We ran PBEsol on tetragonal Pd5AgS (P4/mmm, #123) (using the Pd5AgSe cell parameters) and found that its ab-plane electron-phonon resistivity at 300 K is 21.57 uOhm cm, its c-axis resistivity due to electron-phonon scattering at 300 K is 17.91 uOhm cm, its electron-phonon coupling strength λ is 0.282 and its average distance an electron travels between collisions at 300 K is 7.960 nm. We ran HISS+SOC on tetragonal TiAl4 (I4/m, #87) and found that its V/N is 15.9 Å3/atom. We ran r2SCAN+D3(BJ) on In2Al5P3As4 (R3m) and found that its calculated VBM–CBM gap is 1.13 eV. When rhombohedral Si2S3 (R-3m, #166) (using the Ge2S3 cell parameters) is calculated with rev-vdW-DF2 (remark: without LO-TO splitting), the highest optical phonon frequency at Γ is 418 cm^-1. We ran r2SCAN+rVV10+SOC on tetragonal Be2MgCdSe4 (I-4, #82) and found that its calculated direct gap E_g,dir is 2.783 eV. We ran rSCAN on tetragonal KAuSi2 (P4/mmm, #123) and found that its calculated VBM–CBM gap is 0.41 eV. We ran LDA on LaScCo4Ni2C2 (I4/mmm) and found that its near-Fermi-level density of states (DOS, window half-width ≈ 0.4 eV) is 0.682 states/eV per atom. When MgGeP2O8 (C2/m) (+2% uniaxial strain along [001], other dimensions held) is calculated with HSE06+BSE, the lowest direct exciton binding energy is 0.845 eV and the n_BSE(589 nm) is 1.779. We ran r2SCAN+D3(BJ) on beta-TeO3 (remark: without LO-TO splitting) and found that its highest optical phonon frequency at Γ is 853 cm^-1. When Li2GaBS4 (I-4) is calculated with r²SCAN (remark: without LO-TO splitting), the highest optical phonon frequency at Γ is 625 cm^-1. When monoclinic CuAl2Se3I (Cm, #8) (at a pressure of 8 GPa) is calculated with r²SCAN, the minimum optical phonon frequency ω_min at the Γ point (imaginary modes negative) is 37.94 cm^-1, the mean clamped-ion dielectric constant is 6.257 and the directionally averaged long-wavelength refractive index is 2.501. We ran vdW-DF3-opt1 on rhombohedral ordered Ga0.25Al0.75N (R3m, #160) and found that its V/N is 10.8 Å3/atom. When LaNiZnAl (R3m) is calculated with PBEsol+DMFT, the largest screened d-shell local moment in the paramagnetic phase is 0.057 Bohr magnetons, the max. d-shell μ_inst is 0.961 Bohr magnetons and the m*/m_band is 1.081. We ran PET-OMat-S (machine-learned potential) on SnO (P213) and found that its lattice thermal conductivity (κ_xx + κ_yy + κ_zz)/3 at 300 K is 4.441 W/mK and its lattice thermal conductivity (κ_xx + κ_yy + κ_zz)/3 at 300 K with one isotope per element is 4.514 W/mK. We ran LDA on orthorhombic RbInSe (Cmcm, #63) (uniaxial strain ∥ [010]: +2%) (remark: without LO-TO splitting) and found that its highest optical phonon frequency at Γ is 192 cm^-1. We ran PBEsol on monoclinic ordered Hg0.5Mg0.5Se (Cm, #8) (at a pressure of 4 GPa) (remark: without LO-TO splitting) and found that its highest optical phonon frequency at Γ is 321 cm^-1.